Simulation summary

When a Ga atom occupying a Sn lattice site in rutile tin dioxide (space group #136) is calculated with DFT (r2SCAN), the Bader charge on Ga for defect charge state q = +1 is 2.04 e and the Bader charge on Ga for defect charge state q = -1 is 2.05 e.
We ran HSE06 (relaxed in HSE06) on F on O's site in amorphous In-Ga-Zn oxide (In:Ga:Zn = 1:3:2) (Fermi level at the conduction band minimum, against ½F2 and ½O2) (remark: a learned potential made the glass; not checked against measurements; some of its traps are shallow in r2SCAN, and may ionise in a larger cell) and found that its standard deviation of the defect formation energy across sites (q = -1) is 0.47 eV.
When an In atom occupying a Zn lattice site complexed with the Zn vacancy in wurtzite zinc oxide (charge 0, spin 1/2, about C1 symmetry, nucleus: O with 4 Zn at 1.96 to 1.99 Å, 3.01 Å from the atom with the most spin) is calculated with hybrid DFT (HSE06), the ¹⁷O isotropic hyperfine coupling constant is -4.21 MHz, the axial component of the ¹⁷O hyperfine tensor, (A∥ − A_iso)/2 is -5.67 MHz, the ¹⁷O C_Q is -0.55 MHz, the η is 0.54, the spin density integrated over the atom's Voronoi cell is 0.030 electrons and the s-orbital spin population in the atom's PAW sphere is 0.001 electrons.
We ran LAK on ε-Cu3Sn (space group Pmmn) (r2SCAN structure, axes a < c < b) and found that its average carrier speed at the Fermi level is 11.1 ×10⁵ m/s.
We ran r2SCAN + defect scattering theory on fluorine displaced off-center from the titanium lattice site in orthorhombic titanium monosilicide (space group #62) (remark: not checked against measurements; only the initial slope, as a whole at.% may add far less; another form has nearly the same energy) and found that its isotropic average of the dilute-limit defect resistivity per at.% is 97.0 μΩ cm per at.%, its a-axis residual resistivity per atomic percent in the dilute limit is 106 μΩ cm per at.%, its b-axis residual resistivity per atomic percent in the dilute limit is 92.5 μΩ cm per at.% and its specific residual resistivity along the c axis (dilute limit) is 92.3 μΩ cm per at.%.
We ran DD-PBE0 on missing oxygen atom in an amorphous InGaZnO4 network quenched at 270 K/ps (simulation cell of 168 atoms, sample ID 1, Fermi level at the conduction band bottom, energies vs. ½O2) (remark: a learned potential made the glass; not checked against measurements; corrected for the glass's own relaxation) and found that its formation energy at the most stable site in charge state +2 is 3.09 eV.
When Si(nPr)Cl3 adsorbed on α-cristobalite SiO2(101) with 4.9 single silanols per nm² (molecular adsorption, coverage 0.61 nm⁻²) is calculated with RPBE-D3//r2SCAN+rVV10 (remark: the same calculation in r2SCAN+rVV10 missed its lab check), the adsorbate binding energy E_b (more negative = stronger binding) is -0.58 eV.
When gaseous AsO2I (name: iododioxoarsenic) is calculated with ωB97X-D3(BJ), the harm. freq. (mode 1/6, ascending) is 172 1/cm, the harm. freq. (mode 2/6, ascending) is 224 1/cm, the harm. freq. (mode 3/6, ascending) is 238 1/cm, the harm. freq. (mode 4/6, ascending) is 342 1/cm, the harm. freq. (mode 5/6, ascending) is 995 1/cm and the harm. freq. (mode 6/6, ascending) is 1099 1/cm.
We ran harmonic transition-state theory on RPBE//rev-vdW-DF2 on the reaction W((CH3)3CN)(N(CH3)2)* → W(N(CH3)2)* + (CH3)3CN* on Si-terminated tetragonal WSi2(112) and found that its log10(k_1/s⁻¹), forward step, T = 200 °C is -8.4, its log10(k_1/s⁻¹), forward step, T = 300 °C is -4.8, its log10(k_1/s⁻¹), forward step, T = 400 °C is -2.3 and its log₁₀(k_−1/s⁻¹), reverse step, per site with θ = 1 for each reacting adsorbate, T = 300 °C is -2.0.
We ran LAK on r2SCAN geometries on an H atom (neighbours Zn at 1.77 Å (which has 4 O), Zn at 2.02 Å (4 O), In at 2.41 Å (5 O); nearest O at 2.36 and 2.50 Å) at interstitial H (charge 0; as H on metal; nearest metals Zn at 1.8 Å, Zn at 2.0 Å, In at 2.4 Å, Zn at 2.6 Å and In at 3.0 Å) in amorphous 1:1:4 indium-gallium-zinc oxide (remark: a learned potential made the glass; the structure isn't a minimum in HSE06; this form is never the stable one in HSE06) and found that its ¹H isotropic hyperfine coupling constant is 563 MHz, its weakest principal hyperfine coupling to the hydrogen-1 nucleus is 561 MHz, its A_mid(¹H) (hyperfine principal value of intermediate magnitude) is 562 MHz and its largest-magnitude principal value of the ¹H hyperfine tensor is 565 MHz.
We ran RPBE on r2SCAN+rVV10 geometries on Cr/1T-HfSe2 monolayer with one upper-face Se monovacancy (one Cr atom, no substrate) (remark: not checked against measurements; may not be converged; assumes that the spin changes freely) and found that its activation energy for passing through the sheet from above, starting from the landing site is 1.43 eV and its crossing barrier from the lower face to the upper face, with the landed adatom as initial state is 1.09 eV.
When HCHO adsorbed on hydroxylated α-Al2O3(0001), with 15.3 bridging OH per nm² (coverage 0.73 per nm², intact) is calculated with r2SCAN+rVV10, the closest H···O hydrogen-bonding contact, surface O-H as donor is 1.95 angstrom, the largest Δd(C-O) on adsorption is 0.018 angstrom and the largest Δd(C-H) on adsorption is -0.007 angstrom.